Computed values

a 2-atom W cluster on Ag(111) (lowest flat-lying form) was studied in r2SCAN+rVV10, where its shortest W-W distance in the cluster equals 2.13 Å, its shortest distance to a surface Ag atom equals 2.73 Å, its Q_Bader of the cluster equals 0.41 e, its net Hirshfeld spin moment of the cluster equals 0.0 μ_B and its cluster adhesion energy referenced to the unrelaxed gas-phase cluster in its supported shape (positive means bound) equals 4.08 eV.
Within r2SCAN, chromium replacing silicon (Cr_Si) in 4H-SiC [P6_3mc, hexagonal] (on the quasi-cubic site of Si, net spin 3 μB at charge -1 and 4 μB at charge -2) (remark: one charge would lose its carrier to a band; such values missed their lab check) is found to have a photoluminescence linewidth at 0 K for recombination of a valence-band hole with the defect in charge state -2 of 0.36 eV.
Within HSE06, tetragonal (P42/nmc) ZrO2 with Dy on 6.25% of the cation sites and compensating vacancies on 1.56% of the O sites (stress-free, one quasi-random Zr30Dy2O63 cell) (remark: not checked against measurements) is found to have a shortest lattice parameter of the pseudocubic cell of 5.093 Å, a length of the middle pseudocubic axis of 5.100 Å and a largest of the three pseudocubic cell lengths of 5.184 Å.
The reaction O-H* + Ru(chd)(CO)3 → O-Ru(CO)3(chd·H)* (Ru(chd)(CO)3 = tricarbonyl(1,3-cyclohexadiene)ruthenium) on a-SiO2 slab with 4.1 surface OH per nm² (1.45 nm² cell) was studied in optB88-vdW//r2SCAN+rVV10 (remark: r2SCAN+rVV10 missed its lab check on barriers; an approximate top, which may be no true saddle; one patch of a glass that a learned potential made; the slab has a lower form), where its activation barrier from the adsorbed state equals 0.82 eV and its E_TS relative to the separated reactants equals -0.35 eV.
Within HSE06, the zinc interstitial (Zn_i) in diamond cubic Si [Fd-3m, cubic] (neutral) (remark: from a small supercell, whose images affect the defect strongly) is found to have a distance between Zn and its 4 nearest Si neighbours of 2.45 Å, a stretching force constant between zinc and each of its 4 nearest silicon atoms of 4.4 eV/Å², a Zn–Si distance (5th to 10th nearest Si atoms) of 2.75 Å and a radial spring constant between zinc and the 5th to 10th closest silicon atoms of 1.7 eV/Å².
Within optB88-vdW//rev-vdW-DF2, the surface reaction Al(CH3)2(ads) + RhF6(ads) → Al(CH3)2F(ads) + RhF5(ads) on Rh(111) (remark: the same calculation in rev-vdW-DF2 missed its lab check; the saddle is only one stage's, and another may be higher; a lower minimum lies just before the saddle; DFT didn't follow the whole path; the top lies below the separated reactants or products) is found to have a reaction barrier referenced to the separately adsorbed reactants of -0.09 eV.
Within r2SCAN+rVV10, a free-standing (-111) slab of monoclinic (P21/c) Hf0.5Zr0.5O2 with 5 cation layers (Hf and Zr in alternate planes, with 2 × (O replaced by 2 F) on each face per 44 Å² cell) (remark: not checked against measurements) is found to have an avg. cation Bader charge, cation layer no. 1 from higher-vacuum-level surface of 2.69 e, an avg. cation Bader charge, cation layer no. 2 from higher-vacuum-level surface of 2.66 e, an avg. cation Bader charge, cation layer no. 3 from higher-vacuum-level surface of 2.66 e, an avg. cation Bader charge, cation layer no. 4 from higher-vacuum-level surface of 2.66 e and an avg. cation Bader charge, cation layer no. 5 from higher-vacuum-level surface of 2.71 e.
Within transition-state theory on r2SCAN+rVV10, the reaction Si-H* + SiH4 → Si-SiH3* + H2 on Si0.5Ge0.5(100)-2×1 surface with one hydrogen atom bonded to each end of every dimer (1.22 nm² cell, gas at 10 Pa) (remark: this method missed its lab check on sticking probabilities; one random arrangement of the alloy; other bonds change too; with estimated vibrations) is found to have a log10 of the net rate per site in s⁻¹ at 150 °C, ignoring competing reactions of -23.0, a log10 of the net rate per site in s⁻¹ at 250 °C, ignoring competing reactions of -18.1, a log10 of the net rate per site in s⁻¹ at 350 °C, ignoring competing reactions of -14.7 and a log10 of the net rate per site in s⁻¹ at 450 °C, ignoring competing reactions of -12.3.
Within r2SCAN + harmonic transition-state theory, B migration by the interstitial mechanism in Ru [P63/mmc] (in the fastest direction, along [001]) (remark: this method missed its lab check on diffusivities) is found to have a log₁₀[D(100 °C)/(m² s⁻¹)] of -29.7, a log₁₀[D(400 °C)/(m² s⁻¹)] of -19.2, a log₁₀[D(800 °C)/(m² s⁻¹)] of -14.3, a diffusion E_a (local Arrhenius slope, 400 °C) of 1.74 eV and a log10 of the diffusion pre-exponential factor D_0 (m²/s) at 400 °C of -6.2.
A C atom (in C5HF6O2; bonded to 3 F and C; one of 2 alike) of reacted hexafluoroacetylacetone (enol) (split into C5HF6O2 (on Ga) and H (on O)) on amorphous InGaZnO4 with 6.9 OH per nm² (coverage 0.86 per nm²) was studied in r2SCAN on r2SCAN+rVV10 geometries (remark: one small patch, and a learned potential made the glass; the surface is metastable, as it has a lower form; other products may be lower), where its ground-state Bader charge of C equals 1.87 e and its peak-to-peak variation of the initial-state carbon 1s shift among like atoms equals 0.20 eV.
Within ωB97X-D3(BJ), the gas-phase abstraction Ir(MeCp)(chd) + Cl → Ir(cyclo[C(CH2)CHCHCHCH])(chd) + HCl (chd: 1,3-cyclohexadiene) is found to have a reaction entropy ΔS_r (298 K, 1 bar) of 22.9 J/(mol K) and a ΣZPE(products) − ΣZPE(reactants) of -18.3 kJ mol⁻¹.
Si on Al's site next to a vacancy of Al in α-Al2O3 [R-3c] (charge 0, spin 1, about C1 symmetry, nucleus: Al with 6 O at 1.82 to 2.00 Å, 1.94 Å from the atom with the most spin) was studied in PBEsol on HSE06 geometries, where its quadrupole coupling constant C_Q(²⁷Al) equals 3.43 MHz and its net unpaired spin inside the atomic Voronoi polyhedron equals -0.003 electrons.